Computed values

Al3B2P4As(0 1 0) (Cm), film thickness 7.1 Å by DFT (LDA) => calculated lowest direct bandgap 1.021 eV